Simulation summary

At the CCSD(T)//ωB97X-D3(BJ) level, the dissociative attachment process e + CrO2 → O⁻ + CrO in the gas phase (remark: not checked against measurements; some of this molecule's thresholds have a large triples correction) shows a 0 K thermochemical threshold energy of 4.19 eV.

According to r2SCAN-D4//ωB97X-D3(BJ), the dissociative attachment of a free electron to RuBr3 (gas phase, products RuBr2⁻ and Br) (remark: not checked against measurements) has a 0 K thermochemical threshold energy of -0.19 eV.

According to ωB97M-V//ωB97X-D3(BJ), the gas-phase dissociative ionization e⁻ + SiH3(NHMe) → SiH3⁺ + NHMe + 2 e⁻ (remark: not checked against measurements) has a 0 K thermochemical threshold energy of 12.08 eV.

At the B2GP-PLYP-D3(BJ)//ωB97X-D3(BJ) level, the gas-phase dissociative electron attachment e⁻ + SiCl2(NMe2)2 → SiCl2(NMe2) + NMe2⁻ (remark: not checked against measurements) shows a 0 K thermochemical threshold energy of 3.71 eV.